DFT results

DFT (PBEsol) run on Cl/Si(001)-(2×1), band of the Ge-Cl stretch of Cl bonded to Ge (one mode per cell) at the reacting site before the step SiCl2(g) + Cl* → SiCl3* (at a surface Ge atom next to Si), 2.4 nm² supercell (remark: not checked against measurements; rough, from few k-points) finished: IR intensity per cell summed over both in-plane directions = 16 km/mol
r²SCAN+rVV10 run on amorphous SiO₂ slab bearing 4.1 OH per square nanometer of surface, band of the antisymmetric deformation of CH3 bonded to Si (4 modes per cell) at the reacting site before the step O-H* + O-SiMe2(NMe2)* → (O)2SiMe2* + HNMe2 (earlier: SiMe2(NMe2)2 binds at O-H and loses NMe2 as HNMe2), 1.5 nm² supercell (remark: not checked against measurements; one small patch, and a learned potential made the glass) finished: IR intensity per cell with the field normal to the surface = 8.7 km/mol
DFT (PBEsol) run on β-Si3N4(0001) with 6.0 NH2 and 6.0 NH per nm², band of the N-H stretch of hydrogen-bonded NH bonded to two Si (the higher in wavenumber of 2 such; one mode per cell) at the reacting site after the step N-H* + Si(nPr)Cl3 → N-Si(nPr)Cl2* + HCl, 1.5 nm² cell (remark: not checked against measurements; the product may have lower forms; rough, from few k-points) finished: IR intensity per cell summed over both in-plane directions = 450 km/mol
rev-vdW-DF2 run on hydroxyl-covered (0001) face of alpha-Al₂O₃ with 15.3 bridged OH groups/nm², band of the bend of OH bonded to two Al (the highest in wavenumber of 4 such; one mode per cell) at the reacting site after the step O-H* + O-HfCl3* → (O)2HfCl2* + HCl (earlier: HfCl4 binds at O-H and loses Cl as HCl), 1.4 nm² supercell (remark: not checked against measurements; the product may have lower forms) finished: IR intensity per cell with the field normal to the surface = 0.3 km/mol
DFT (PBEsol) run on hydroxylated monoclinic HfO₂(-111) with terminal and bridging OH densities of 2.3 and 2.3 nm⁻² respectively, band of the torsion of OH bonded to Hf (mixed with the Hf-O stretch of OH bonded to Hf; one mode per cell) at the reacting site before the step O-H* + SiMe3(NMe2) → O-SiMe3* + HNMe2, 1.3 nm² supercell (remark: not checked against measurements) finished: IR intensity per cell with the field normal to the surface = 41 km/mol